Computed values

We ran HSE06 on r2SCAN geometries on a Zn atom (bonded to 4 O at 1.95 to 2.08 Å) in a-Ga-Zn-O (cation ratio Ga:Zn = 1:2) (defect-free quenched configuration #7) (remark: such values missed their lab check; a learned potential made the glass; the sign means little, as η is near 1) and found that its quadrupole coupling C_Q of ⁶⁷Zn is 15.1 MHz.
We ran HSE06 on r2SCAN geometries on a Zn atom (bonded to 4 O; 3.53 Å from the defect) at an O vacancy holding one H (charge -1; as H on metal; the missing O was bonded to 1 In, 1 Ga and 2 Zn; nearest metals In at 2.0 Å, Zn at 2.0 Å, Zn at 2.1 Å, Ga at 2.2 Å and Zn at 3.4 Å) in In-Ga-Zn oxide (amorphous, 1:1:2 metal atomic ratio) (remark: such values missed their lab check; a learned potential made the glass; metals trap two of the electrons, and in HSE06 such forms are almost never as stable as charge +1; the sign means little, as η is near 1) and found that its quadrupole coupling C_Q of ⁶⁷Zn is -12.4 MHz.
We ran HSE06 on r2SCAN geometries on a Zn atom (bonded to 4 O; 3.71 Å from the defect) at interstitial H (charge +1; as a hydroxyl; nearest metals Ga at 2.4 Å, Zn at 2.4 Å, Zn at 2.5 Å, Ga at 2.6 Å and Zn at 2.7 Å) in a-Ga-Zn-O (cation ratio Ga:Zn = 1:5) (remark: such values missed their lab check; a learned potential made the glass; the sign means little, as η is near 1) and found that its quadrupole coupling C_Q of ⁶⁷Zn is -16.5 MHz.
We ran HSE06 on r2SCAN geometries on a Zn atom (bonded to 4 O at 1.98 to 2.14 Å) in a-In-Zn-O (cation ratio In:Zn = 2:1) (defect-free quenched configuration #4) (remark: such values missed their lab check; a learned potential made the glass; the sign means little, as η is near 1) and found that its quadrupole coupling C_Q of ⁶⁷Zn is -18.6 MHz.
When a Zn atom (bonded to 4 O; 2.56 Å from the defect) at an O vacancy holding one H (charge -1; as H on metal; the missing O was bonded to 2 In and 2 Zn; nearest metals In at 1.9 Å, Zn at 2.1 Å, Zn at 2.1 Å, In at 2.2 Å and Zn at 3.5 Å) in amorphous In-Zn oxide (In:Zn = 1:2) is calculated with LAK on r2SCAN geometries (remark: such values missed their lab check; a learned potential made the glass; it may ionize in a larger cell; metals trap two of the electrons, and in HSE06 such forms are almost never as stable as charge +1), the quadrupole coupling C_Q of ⁶⁷Zn is -18.1 MHz.
We ran LAK on r2SCAN geometries on a Zn atom (bonded to 4 O; 3.59 Å from the defect) at an O vacancy with one H 2.9 Å away (charge -1; as H on metal; the missing O was bonded to 2 Ga and 1 Zn; the metals nearest to the vacant site are In at 2.1 Å, In at 2.1 Å, Zn at 2.2 Å, Zn at 3.3 Å and Ga at 3.4 Å) in In-Ga-Zn oxide (amorphous, 2:1:2 metal atomic ratio) (remark: such values missed their lab check; a learned potential made the glass; it may ionize in a larger cell; metals trap two of the electrons, and in HSE06 such forms are almost never as stable as charge +1; includes a lasting rearrangement of the glass) and found that its quadrupole coupling C_Q of ⁶⁷Zn is 16.4 MHz.
We ran LAK on r2SCAN geometries on a Zn atom (neighbours O at 1.90, 1.99 and 2.10 Å; H at 1.61 Å; nearest metal Zn at 2.63 Å; 1.61 Å from the defect) at an O vacancy holding one H (charge +1; as H on metal; the missing O was bonded to 1 In and 3 Zn; nearest metals Zn at 2.1 Å, Zn at 2.2 Å, Zn at 2.4 Å, In at 2.4 Å and Zn at 3.1 Å) in a-In-Zn-O (cation ratio In:Zn = 1:5) (remark: such values missed their lab check; a learned potential made the glass; the sign means little, as η is near 1) and found that its quadrupole coupling C_Q of ⁶⁷Zn is -23.3 MHz and its field-gradient asymmetry η is 0.96.
When a Zn atom (bonded to 4 O; 1.80 Å from the defect) at an O vacancy (charge +2; the missing O was bonded to 1 In, 1 Ga and 1 Zn; nearest metals Zn at 1.8 Å, In at 2.3 Å, Ga at 2.5 Å, Ga at 3.5 Å and In at 4.0 Å) in low-density amorphous InGaZnO$_{4}$ (5.24 g/cm³) is calculated with r²SCAN (remark: such values missed their lab check; a learned potential made the glass; includes a lasting rearrangement of the glass), the quadrupole coupling C_Q of ⁶⁷Zn is -22.3 MHz and the field-gradient asymmetry η is 0.84.
We ran LAK on r2SCAN geometries on a Zn atom (bonded to 3 O; to 4 O without the defect; 2.57 Å from the defect) at an O vacancy holding two H (charge +2; as one H on metal and a hydroxyl; the missing O was bonded to 2 In and 2 Zn; nearest metals In at 2.1 Å, In at 2.2 Å, Zn at 2.6 Å, Zn at 3.1 Å and Zn at 3.2 Å) in amorphous In-Ga-Zn oxide (In:Ga:Zn = 2:1:3) (remark: such values missed their lab check; a learned potential made the glass) and found that its quadrupole coupling C_Q of ⁶⁷Zn is 44.8 MHz.
We ran LAK on r2SCAN geometries on a Zn atom (bonded to 5 O; 2.73 Å from the defect) at an O vacancy with one H 2.2 Å away (charge -1; as H on metal; the missing O was bonded to 1 In and 3 Zn; the metals nearest to the vacant site are Zn at 1.6 Å, In at 1.9 Å, Zn at 2.1 Å, Zn at 2.2 Å and Zn at 3.2 Å) in a-In-Zn-O (cation ratio In:Zn = 1:3) (remark: such values missed their lab check; a learned potential made the glass; the structure isn't a minimum in HSE06; it may ionize in a larger cell; metals trap two of the electrons, and in HSE06 such forms are almost never as stable as charge +1) and found that its quadrupole coupling C_Q of ⁶⁷Zn is 12.4 MHz.
When a Zn atom (bonded to 4 O at 1.87 to 2.03 Å) in a-Ga-Zn-O (cation ratio Ga:Zn = 1:1) (defect-free quenched configuration #6) is calculated with r²SCAN (remark: such values missed their lab check; a learned potential made the glass), the quadrupole coupling C_Q of ⁶⁷Zn is -22.8 MHz and the field-gradient asymmetry η is 0.55.
We ran r²SCAN on a Zn atom (bonded to 3 O and 1 H; to 4 O without the defect; 1.74 Å from the defect) at an O vacancy holding one H (charge +1; as H on metal; the missing O was bonded to 1 In and 2 Zn; nearest metals Zn at 1.9 Å, Zn at 2.0 Å, In at 2.3 Å, Zn at 2.8 Å and Zn at 3.1 Å) in In-Ga-Zn oxide (amorphous, 5:1:6 metal atomic ratio) (remark: such values missed their lab check; a learned potential made the glass; includes a lasting rearrangement of the glass) and found that its quadrupole coupling C_Q of ⁶⁷Zn is -26.8 MHz and its field-gradient asymmetry η is 0.15.
When a Zn atom (bonded to 4 O; 2.73 Å from the defect) at an O vacancy with one H 2.8 Å away (charge -1; as H on metal; the missing O was bonded to 1 In, 1 Ga and 2 Zn; the metals nearest to the vacant site are Ga at 1.5 Å, In at 1.8 Å, Zn at 2.7 Å, Zn at 2.9 Å and Zn at 3.0 Å) in In-Ga-Zn oxide (amorphous, 3:1:2 metal atomic ratio) is calculated with LAK on r2SCAN geometries (remark: such values missed their lab check; a learned potential made the glass; it may ionize in a larger cell; metals trap two of the electrons, and in HSE06 such forms are almost never as stable as charge +1), the quadrupole coupling C_Q of ⁶⁷Zn is 46.8 MHz.
When a Zn atom (bonded to 4 O; 2.85 Å from the defect) at interstitial H (charge -1; as a hydroxyl; nearest metals Ga at 2.5 Å, Ga at 2.7 Å, In at 2.7 Å, In at 2.7 Å and Zn at 2.8 Å) in amorphous In-Ga-Zn oxide (In:Ga:Zn = 1:4:1) is calculated with HSE06 on r2SCAN geometries (remark: such values missed their lab check; a learned potential made the glass; metals trap two of the electrons, and in HSE06 such forms are almost never as stable as charge +1; includes a lasting rearrangement of the glass), the quadrupole coupling C_Q of ⁶⁷Zn is 27.6 MHz.
When a Zn atom (bonded to 4 O at 1.87 to 2.11 Å) in a-In-Zn-O (cation ratio In:Zn = 1:1) (defect-free quenched configuration #7) is calculated with r²SCAN (remark: such values missed their lab check; a learned potential made the glass), the quadrupole coupling C_Q of ⁶⁷Zn is 36.0 MHz and the field-gradient asymmetry η is 0.63.
We ran HSE06 on r2SCAN geometries on a Zn atom (bonded to 4 O at 1.93 to 2.03 Å) in a-Ga-Zn-O (cation ratio Ga:Zn = 5:1) (defect-free quenched configuration #7) (remark: such values missed their lab check; a learned potential made the glass) and found that its quadrupole coupling C_Q of ⁶⁷Zn is 12.9 MHz.